DFT results

Formula & Space group & Case & Theory & Remark & Result \\
\hline
alpha-aluminum(III) oxide & #167 & In on the Al site, charge +1, spin 1/2, about C1 symmetry, nucleus: O with 3 Al at 1.86 to 2.06 Å and 1 In at 2.37 Å, with the most spin & r2SCAN on HSE06 geometries & in a test radical the isotropic part was over 25% off the all-electron value & a_iso(¹⁷O) -62.6 MHz; ¹⁷O anisotropic hfi parameter (A∥ − a)/2 -69.7 MHz \\
SiH2I adsorbed on Si/Ti-terminated Ti5Si3(0001) & - & - & rev-vdW-DF2 & the program warned about an electronic state & net charge of the adsorbed species by Bader analysis -0.77 e; work-function difference between the surface with and without the adsorbate, one adsorbate per 1.44 nm² -0.04 eV; highest harmonic vibrational frequency of the adsorbate 1829 cm⁻¹ \\
tetragonal YRe4Si2 & #136 & DFT-r2SCAN optimised crystal structure & r2SCAN with spin–orbit coupling + Boltzmann transport with a constant relaxation time & the same calculation in r2SCAN missed its lab check on Hall coefficients for a constant mean free path; so anisotropic that a polycrystal's value can lie far from the mean & weak-field ordinary Hall coefficient at 295 K with the magnetic field along the a axis 1.32 ×10⁻¹⁰ m³/C; ordinary weak-field Hall coefficient at 295 K with the field along the c axis (negative for electron-like carriers) -0.871 ×10⁻¹⁰ m³/C; direction-averaged ordinary low-field Hall coefficient R_H at 295 K (negative for electrons) 0.593 ×10⁻¹⁰ m³/C \\
(Hf_MoV_Se) pair in suspended monolayer 2H-MoSe2 & - & - & DFT-HSE06 & such values missed their lab check & transition level ε(0/+) measured from the VBM -0.07 eV; transition level ε(0/+) measured down from the CBM 2.05 eV; vacuum-aligned ε(+1/0) -5.80 eV; transition level ε(−/0) measured from the VBM 0.75 eV; transition level ε(−/0) measured down from the CBM 1.23 eV; vacuum-aligned ε(0/-1) -4.97 eV \\
Ga vacancy plus added H near the amorphous Al2O3/amorphous InGaZnO4 interface & - & 2.2 angstroms inside the InGaZnO4 (amorphous) from interface 1 & DFT-HSE06 & one site in one model; includes a wider rearrangement of the stack; the passivant doesn't stay bonded at the defect; its depth differs with its charge; not checked against measurements & binding energy E_b referenced to an isolated H atom, positive for a bound state, with the defect charge unchanged at +3 3.95 eV; binding energy E_b referenced to an isolated H atom, positive for a bound state, with the defect charge unchanged at +2 4.99 eV; binding energy E_b referenced to an isolated H atom, positive for a bound state, with the defect charge unchanged at +1 4.24 eV; binding energy of H relative to a free H atom (positive if bound), Fermi level at midgap of amorphous InGaZnO4 4.61 eV \\
α-quartz SiO2 & P3221 & Pt on Si's site & DFT-HSE06 & - & ZPL position for electron capture by a center of charge 0 4.35 eV; Franck–Condon relaxation energy on electron trapping by the 0 charge state 1.14 eV; mean phonon energy of the q → q − 1 electron-capture transition with q = 0 93 meV; lower-bound Huang-Rhys factor for capture of an electron by the defect with charge 0 12.2; classical CC-diagram barrier to nonradiative electron trapping by a defect of charge 0 2.28 eV; photoluminescence peak energy for radiative recombination of a conduction-band electron with the defect in charge state 0 3.22 eV \\
amorphous indium gallium zinc oxide with an atomic ratio of In:Ga:Zn = 2:2:1 & - & O atom (bonded to 1 In, 1 Ga and 1 Zn; 3.18 Å from the defect) at interstitial H (charge +1; as a hydroxyl; nearest metals Ga at 2.5 Å, Zn at 2.6 Å, In at 2.8 Å, In at 2.8 Å and In at 3.0 Å) & DFT-r2SCAN & not checked against measurements; a learned potential made the glass; without the cell's charged background, about 0.2 eV higher per unit of positive charge; with the core hole its sign may differ & initial-state O 1s core-level binding energy shift relative to the O average in the defect-free film -0.20 eV; O 1s binding energy shift without final-state effects, relative to the same atom in the absence of the defect 0.01 eV \\
Ruddlesden-Popper Sr2TiO4 with 1 Sr replaced by La and 1 Ti replaced by Sc per 4 formula units & - & lowest arrangement found, stress-free, space group P1, the ideal Ruddlesden-Popper cell's axes a ≤ b & DFT-PBEsol & not checked against measurements & a-axis length 3.909 Å; unit cell parameter b 3.915 Å; cell length c 12.515 Å; cell volume divided by the number of formula units 95.74 Å³; mean interoctahedral B–X–B bond angle 173.0 deg; largest absolute difference between a cell angle and 90° 0.2 deg \\
Si (elemental silicon) & - & complex formed by B at a substitutional site and a Cr interstitial, charge 0, spin 5/2, about C3v symmetry, nucleus: Si with 1 B at 2.07 Å and 3 Si at 2.39 Å, 4.31 Å from the atom with the most spin & DD-PBE0 on HSE06 geometries & the isotropic part lacks core polarization & ²⁹Si Fermi contact term -5.51 MHz; axial component b of the ²⁹Si hyperfine tensor (A∥ = a + 2b) -0.19 MHz \\
the reaction CF3CO* → CF2CO* + F* on Rh(211) & - & - & RPBE//rev-vdW-DF2 & not checked against measurements & reaction energy with each species adsorbed separately -0.32 eV \\
tetragonal LiRhSn4 & #140 & DFT-r2SCAN optimised crystal structure & PBEsol + Boltzmann transport with a constant mean free path & not checked against measurements & Δρ_⊥/ρ_0 (orbital, averaged over three axes, Bλ = 100 T·nm) 5.7 %; Δρ_⊥/ρ_0 (orbital, averaged over three axes, Bλ = 1000 T·nm) 150 %; three-axis-averaged longitudinal orbital magnetoresistance at Bλ = 100 T·nm 2.7 %; three-axis-averaged longitudinal orbital magnetoresistance at Bλ = 1000 T·nm 30 % \\
tetragonal Au2Be & #139 & (001) surface orientation, in-plane transport direction orthogonal to [100], no grain boundaries, purely diffuse surface scattering & r2SCAN + a Boltzmann size-effect model & not checked against measurements; its bulk resistivity comes from a calculation that missed its lab check & 295 K resistivity of a 5 nm-thick film 15.4 μΩ cm; 295 K resistivity of a 10 nm-thick film 11.9 μΩ cm; 295 K resistivity of a 20 nm-thick film 9.96 μΩ cm \\
surface reaction CH3CH2CH2CH3_ads → CH3CH2CH2CH2_ads + H_ads on NiAl(110), Al/Ni termination & - & - & RPBE//rev-vdW-DF2 & the reactant is unbound in this method, so this means little & reaction barrier measured from the adsorbed reactant 1.67 eV \\
substitutional defect Si_W in an unsupported 2H-WSe2 sheet one monolayer thick & - & - & rev-vdW-DF2 & such values missed their lab check & transition level ε(2−/−) measured from the VBM 1.72 eV; transition level ε(2−/−) measured down from the CBM -0.12 eV; vacuum-aligned ε(-1/-2) -3.59 eV \\
surface step CH3CNCH3* + O* → CH3NCCH2* + OH* on the (10-11) face of ruthenium & - & - & optB88-vdW//rev-vdW-DF2 & not checked against measurements & reaction energy with each species adsorbed separately 0.35 eV \\
aqueous oxidation of the Si-Si bond of SiH2(OH)-Si(SiH3)2GeH3 (a cluster model of SiGe) by HO2⁻ & - & 3 more waters included explicitly, 1 mol dm⁻³ etchant, oxidation proceeds stepwise & ωB97M-V/SMD//B3LYP-D4 & this method missed its lab check & Gibbs free energy of association of the separated reactants into the reactant complex at 25 °C -7.5 kJ/mol; Gibbs energy of activation Δ‡G for TS1 measured from the isolated reactants (formation of the Si-O bond, 25 °C) 16.7 kJ/mol; G(adduct intermediate) − G(separated reactants) at 25 °C -2.9 kJ/mol; Gibbs free energy of TS2 (Si–O formation, Si–Si and O–O cleavage, H transfer) relative to the separated reactants at 25 °C 7.4 kJ/mol; relative free energy of the product complex (PC) at 25 °C, with the sum of the isolated reactants set to zero -513.1 kJ/mol \\
Pca2₁ ZrO2 with Y on 6.25% and Nb on 6.25% of the cation sites & - & (001) layer under equibiaxial strain of -2%, one Zr28Y2Nb2O64 special quasi-random cell, domain-wall-free polarization reversal through the tetragonal phase & DFT (LDA) & not checked against measurements & polarization switching barrier 29.4 meV per formula unit; reaction energy of polarization switching, E_final − E_initial, without dopant rearrangement -3.5 meV per formula unit; c-axis spontaneous polarization, half the polarization change on switching 61.2 μC/cm² \\
transition state in the aqueous cleavage of the Ge-Si bond of GeH2-Si on an edge of a ten-atom cage cut from silicon and capped with H, as on a (100) face, with Si elsewhere (a cluster model of SiGe) by HF & - & 3 further explicit waters, etchant at 1 mol/L, direct path with no adduct; at this point: Ge-F forms, Ge-Si breaks and 4 H transfers & B3LYP-D4/C-PCM & - & Ge–Si distance to the leaving group 3.367 Å; magnitude of the imaginary frequency ν‡ 964 cm⁻¹; germanium–fluorine separation along the forming bond 1.873 Å; angle θ between the incipient bond and the bond to the leaving group (LG) 173 deg \\
monoclinic gallium sesquioxide & - & complex formed by Si on the Ga site and an O self-interstitial, charge 0, spin 1/2, on the Ga site with 4 O at a mean 1.84 Å, about C1 symmetry, nucleus: O with 3 Ga at 1.84 to 1.93 Å, 2.18 Å from the atom with the most spin & DD-PBE0 on HSE06 geometries & this charge is never the stable one & a_iso(¹⁷O) -36.9 MHz; ¹⁷O anisotropic hfi parameter (A∥ − a)/2 -19.3 MHz; nuclear quadrupole coupling constant of ¹⁷O 4.90 MHz; site spin magnetisation (Voronoi-cell integration) 0.105 electrons \\
β-trisilicon tetranitride & - & S on the N site, N site type: 3 × Si at mean 1.74 Å, spin polarization 0 μB at q = -1 and 1 μB at q = -2, metastable minimum used for q = -1 & DD-r2SCAN & it has rearranged away from the named sites; one charge is never the lowest (negative U) & total mass-weighted distortion ΔQ (-1/-2) 3.74 amu^½ Å; maximum atomic displacement between charge states -1 and -2 0.49 Å \\
surface reaction Hf(NH)I4_ads → Hf(NH)I3_ads + I_ads on HfN(100), Hf/N termination & - & - & RPBE//rev-vdW-DF2 & this method puts whole depositions too far uphill; the program warned about an electronic state & reaction energy with each species adsorbed separately -0.89 eV \\
Mo(110)/a-Al2O3/Mo(110) stack with 6.2 extra O atoms per nm² & - & O atom (bonded to 3 Al at 1.77 to 2.07 Å; 1.7 Å from the defect's centre; 3.1 Å into the amorphous Al2O3 from the electrode's outer plane) at an O vacancy (3.9 Å into the amorphous Al2O3 from the electrode's outer plane) in a stack & LAK ΔSCF on r2SCAN geometries & atoms' shifts narrowly missed their lab check; one small model of the interface; the stack has a lower, rebuilt form; includes a wider rearrangement of the stack & change in the same atom's O 1s binding energy on introducing the defect 1.36 eV \\
cleavage of the Ga–O bond by HF in water for the Ga(OH)2(H2O)-OGa(OH)2(H2O) cluster model of Ga2O3 & - & plus 3 explicit H2O, etchant conc. 1 M, route beginning with attachment of the incoming group to the metal & r2SCAN-D4/SMD//B3LYP-D4 & this method missed its lab check; the change with temperature is unreliable; the metal has fewer neighbors than in many solids, so may react far more easily than its film; the metal may hold too few waters; ωB97M-V's barriers on metals are below measured ones; forms with a further bridge, which can be much lower, were left out & base-10 logarithm of the per-bond Eyring rate in s⁻¹ at 80 °C and an etchant concentration of 1 mol L⁻¹ 8.2 \\
SiHF3 adsorbed on Si-terminated Mo5Si3(110) & - & - & rev-vdW-DF2 & some starts fell apart, so it may be short-lived & longest F–Si bond in the adsorbed species 1.59 Å; intramolecular Si–H bond length of the adsorbed species 1.47 Å \\
clean Cu(111) & - & reaction HfCp(NMe2)3 → C11H22HfN3* + H* (by C-H scission; HfCp(NMe2)3 = (cyclopentadienyl)tris(dimethylamido)hafnium) at a full inhibitor layer of butanethiol (bound by BuSH → C4H9S* + ½ H2; 6.1 per nm²), less one molecule per cell,, at a gas pressure of 10 Pa, in a 1.48 nm² simulation cell & transition-state theory on optB88-vdW//r2SCAN+rVV10 & not checked against measurements; a product has no bond to the surface, and might desorb; a surface atom is drawn up, over an unknown barrier; an unconfirmed saddle; with estimated vibrations & log10(k_rev/s⁻¹) at 250 °C 12.7 \\
the gas-phase reaction BBr3(NMe3) → BBr3 + NMe3 & - & - & PBE0-D3(BJ) & - & reactant B-N distance to the leaving group 1.637 Å; total Mayer-Wiberg bond order to the leaving ligand 0.73; reciprocal of the compliance constant of the bond that breaks 194 N/m; Q_Bader(L), L = leaving ligand, reactant geometry 0.07 e; electronic dissociation energy to frozen fragments 286 kJ/mol \\
V_O–F complex near the a-Al2O3/a-InGaZn4O7 interface & - & 5.2 angstroms inside the Al2O3 (amorphous) from interface 1 & DFT-r2SCAN & one site in one model; a nearby site is lower; a lower state of another sort isn't counted; includes a wider rearrangement of the stack; a lower structure may be missing; not checked against measurements & binding energy (positive if bound) relative to interstitial F 3.7 Å into the amorphous Al2O3, Fermi level at the VBM of amorphous InGaZn4O7 1.46 eV; binding energy (positive if bound) relative to interstitial F 3.7 Å into the amorphous Al2O3, Fermi level at mid-gap of amorphous InGaZn4O7 1.46 eV; E_b (positive if bound) vs. interstitial F 3.7 Å into amorphous Al2O3, E_F at the conduction band minimum of amorphous InGaZn4O7 1.46 eV \\
bare, unpassivated (-111) surface of the monoclinic polymorph of ZrO2 & - & surface Zr atom (bonded to 6 O, and to N of the adsorbate; 0.9 Å below the adsorbate-free surface's top heavy atom; one of 2 alike) beside intact adsorbed HfCp(NMe2)3, areal coverage of 0.75 per square nanometer & r2SCAN on r2SCAN+rVV10 geometries & - & Bader charge on Zr in the ground state 2.63 e; net Bader charge of the core-ionized zirconium atom, core-hole charge included 2.65 e; highest minus lowest initial-state Zr 3d5/2 core-level shift (CLS) among like atoms 0.21 eV \\
the gas-phase reaction GeCl3(NC4H8) → GeCl3 + NC4H8 & - & NC4H8: pyrrolidino & a collision-limit estimate on ωB97M-V//PBE0-D3(BJ) & not checked against measurements & upper-bound log10 k(p→∞) at 200 °C, with k in s⁻¹ -12.5; upper-bound log10 k(p→∞) at 300 °C, with k in s⁻¹ -6.8; upper-bound log10 k(p→∞) at 400 °C, with k in s⁻¹ -2.8 \\
dissociation of adsorbed HCOOH into adsorbed COOH and H on Mo(321) & - & - & harmonic transition-state theory on rev-vdW-DF2 & this method missed its lab check on barriers & log₁₀ of the forward rate constant k_f (s⁻¹) at 200 °C 10.7; log₁₀ of the forward rate constant k_f (s⁻¹) at 300 °C 11.1; log₁₀ of the forward rate constant k_f (s⁻¹) at 400 °C 11.4; log10 of the reverse rate constant in s⁻¹ at 300 °C, per site at unit coverages 4.7; log10 of the reactive sticking coefficient at 300 °C 0.0 \\
amorphous indium gallium zinc oxide with an atomic ratio of In:Ga:Zn = 1:2:1 & - & O atom (bonded to 3 In and 1 Ga; to 2 In and 1 Ga without the defect; 2.94 Å from the defect) at an O vacancy holding one H (charge +1; as H on metal; the missing O was bonded to 1 In and 2 Ga; nearest metals Ga at 1.8 Å, In at 1.9 Å, Ga at 2.2 Å, Ga at 3.6 Å and Ga at 3.7 Å) & DFT-r2SCAN & not checked against measurements; a learned potential made the glass; includes a lasting rearrangement of the glass; without the cell's charged background, about 0.2 eV higher per unit of positive charge; with the core hole its sign may differ & initial-state O 1s core-level binding energy shift relative to the O average in the defect-free film -0.16 eV; O 1s binding energy shift without final-state effects, relative to the same atom in the absence of the defect -0.03 eV \\
a-HfO2 on a-InGa3Zn2O8 & - & Zn atom (bonded to 1 F at 1.96 Å and 3 O at 2.02 to 2.04 Å; bonded to the added F; 2.3 Å into the amorphous InGa3Zn2O8 from the interface) at an O vacancy with added F (charge +1; 0.8 Å into the amorphous InGa3Zn2O8 from the interface) in a stack & HSE06 ΔSCF & atoms' shifts narrowly missed their lab check; one small model of the interface; includes a wider rearrangement of the stack & core-level shift (CLS) of Zn 2p from its mean binding energy inside the pristine (defect-free) amorphous InGa3Zn2O8 0.69 eV \\